First-principles data

[DFT-HSE06] KCeVCl6 (space group P-31c): theoretical direct band gap = 3.83 eV
[r2SCAN+rVV10] triclinic I8 K1 Pa1 Rb2 (space group No. 2): theoretical direct band gap = 1.07 eV, bandgap calculated with spin–orbit coupling (SOC) = 0.83 eV